First-principles data

At the DFT (PBE) level, Pb substituting for In in a sheet of InSe (1 in 18) shows a lattice constant a of 4.095 Å, a height between the outermost atoms of 5.528 Å, a mean distance from the doped site to its 4 nearest neighbours of 2.896 Å and a change in area per atom of 1.190 %.